{"compound": "Li2MgB4C4", "space_group": "C2/m", "method": "r²SCAN+rVV10", "formation energy [eV atom⁻¹]": -0.3}
{"compound": "Mg2InPN4", "space_group": "I-42m", "method": "r²SCAN+rVV10", "formation energy [eV atom⁻¹]": -0.9}
{"compound": "Nb5Ge3", "space_group": "I4/mcm", "method": "r²SCAN", "formation energy [eV atom⁻¹]": -0.6}
{"compound": "CuNi16IrO18", "space_group": "P312", "method": "r²SCAN+U", "formation energy [eV atom⁻¹]": -1.1}
{"compound": "YPS", "space_group": "Fd-3m", "method": "r²SCAN", "formation energy [eV atom⁻¹]": -3.4}
{"compound": "PdPtAg2", "space_group": "R-3m", "method": "r²SCAN", "formation energy [eV atom⁻¹]": -0.1}
{"compound": "Ti8B16H", "space_group": "P-6m2", "method": "r²SCAN", "formation energy [eV atom⁻¹]": -1.0}
{"compound": "AgBi2TaTe2O10", "space_group": "P-1", "method": "HSE", "formation energy [eV atom⁻¹]": -1.3}